Computed values

PET-OMat-S (machine-learned potential) predicts that B₂NSb [R3m] has a lowest zone-center optical phonon frequency (negative if imaginary) of -185.5 cm⁻¹.
GGA-PBEsol predicts that Sc2HfRu2 [P-3m1] has a lowest zone-center optical phonon frequency (negative if imaginary) of 123.0 cm⁻¹.
GGA-PBEsol predicts that Mg3Zn2Cu [Cmmm] (on the lattice of Mg3Au2Cu) has a lowest zone-center optical phonon frequency (negative if imaginary) of 19.74 cm⁻¹.
r²SCAN gives AlSbO₃ [R3m] a lowest zone-center optical phonon frequency (negative if imaginary) of 210.1 cm⁻¹.
MACE-MPA-0 (machine-learned potential) predicts that K2CaMg2Te4 [C2/m] has a lowest zone-center optical phonon frequency (negative if imaginary) of 45.51 cm⁻¹.
GGA-PBEsol gives ordered In₀.₅Ga₀.₅P₀.₇₅As₀.₂₅ [Cmm2] a lowest zone-center optical phonon frequency (negative if imaginary) of 61.35 cm⁻¹, a lattice thermal conductivity (κ_xx + κ_yy + κ_zz)/3 at room temperature of 27.67 W/mK and an isotropic average of the lattice thermal conductivity tensor at room temperature in the absence of isotopic disorder of 27.99 W/mK.
PET-MAD-S 1.6 (machine-learned potential) gives hexagonal diamond Si [P6₃/mmc] (-0.5% uniaxial strain along [0001]) a lowest zone-center optical phonon frequency (negative if imaginary) of 117.6 cm⁻¹, a lattice thermal conductivity (κ_xx + κ_yy + κ_zz)/3 at room temperature of 130.4 W/mK, a lattice thermal conductivity perpendicular to the c axis at room temperature of 130.7 W/mK, a lattice thermal conductivity κ_L along c at room temperature of 129.9 W/mK and an isotropic average of the lattice thermal conductivity tensor at room temperature in the absence of isotopic disorder of 139.6 W/mK. When unstrained Si (Fd-3m) is measured, the thermal conductivity is 156 W/(m K) (300 K, bulk) and the thermal conductivity is 150 W/(m K) (bulk). When unstrained Si (diamond cubic, Fd-3m) is measured, the thermal conductivity is 150 W/(m K) (300 K).
rVV10 gives In4Se3S [R3m] (+1% uniaxial strain along [11-20], other dimensions held) a lowest zone-center optical phonon frequency (negative if imaginary) of 19.23 cm⁻¹.
PET-MAD-S 1.6 (machine-learned potential) predicts that ordered Mg₀.₄Zn₀.₆S₀.₈Se₀.₂ [Imm2] has a lowest zone-center optical phonon frequency (negative if imaginary) of 53.47 cm⁻¹.
GGA-PBEsol gives PbZrO₃ [R-3c] a lowest zone-center optical phonon frequency (negative if imaginary) of -79.11 cm⁻¹.
GGA-PBEsol gives LiCu₃TiTe₄ [P-43m] (+4.5% biaxial strain in the (111) plane, other dimensions held) a lowest zone-center optical phonon frequency (negative if imaginary) of 60.72 cm⁻¹, an average ε_∞ of 8.935 and a zero-frequency electronic refractive index (directional average) of 2.989.
r²SCAN predicts that Ta₂Hf₅ [I4/mmm] has a lowest zone-center optical phonon frequency (negative if imaginary) of 51.95 cm⁻¹.
r²SCAN gives NaInZrF₆ [P312] (on the lattice of NaInTiF6) a lowest zone-center optical phonon frequency (negative if imaginary) of 13.38 cm⁻¹, an average ε_∞ of 2.491, a zero-frequency electronic refractive index (directional average) of 1.578 and a birefringence (n_e − n_o) of 0.030.
r²SCAN gives half-Heusler CuMgBi (at 3 GPa) a lowest zone-center optical phonon frequency (negative if imaginary) of 155.4 cm⁻¹.
GGA-PBEsol predicts that ordered Cs₀.₅Rb₀.₅LiZnO₂ [C222] (+2% uniaxial strain along [001], other dimensions held) has a lowest zone-center optical phonon frequency (negative if imaginary) of 39.41 cm⁻¹, an average ε_∞ of 3.779 and a zero-frequency electronic refractive index (directional average) of 1.944.
GGA-PBEsol gives TaTi₂N₃ [P31m] a lowest zone-center optical phonon frequency (negative if imaginary) of -88.22 cm⁻¹.
HSE06+D3(BJ) predicts that MgTe [R-3m] (+0.5% biaxial strain in the (0001) plane) has a lowest zone-center optical phonon frequency (negative if imaginary) of 64.18 cm⁻¹.
PET-OMat-S (machine-learned potential) gives TaRh [P4/nmm] a lowest zone-center optical phonon frequency (negative if imaginary) of 109.7 cm⁻¹.
r²SCAN gives InAlTe₃ [Cc] a lowest zone-center optical phonon frequency (negative if imaginary) of 37.62 cm⁻¹.
DFT-LDA predicts that ordered Mg₀.₅Hg₀.₅Te [Pmn2₁] has a lowest zone-center optical phonon frequency (negative if imaginary) of 20.47 cm⁻¹.
GAM gives VPt3 [Pm-3m] (+3% uniaxial strain along [001], other dimensions held) a lowest zone-center optical phonon frequency (negative if imaginary) of 114.8 cm⁻¹.
HSE gives CrB-type VB [Cmcm] (-1.2% biaxial strain in the (100) plane) a lowest zone-center optical phonon frequency (negative if imaginary) of 273.8 cm⁻¹.
HSE gives Zr2PdSb3 [P-4m2] (+3% biaxial strain in the (001) plane) a lowest zone-center optical phonon frequency (negative if imaginary) of 46.53 cm⁻¹.
r²SCAN predicts that In₂Ga₃AlP₆ [P3m1] has a lowest zone-center optical phonon frequency (negative if imaginary) of 42.09 cm⁻¹, a lattice thermal conductivity (κ_xx + κ_yy + κ_zz)/3 at room temperature of 37.70 W/mK, a lattice thermal conductivity perpendicular to the c axis at room temperature of 44.16 W/mK and an isotropic average of the lattice thermal conductivity tensor at room temperature in the absence of isotopic disorder of 38.51 W/mK.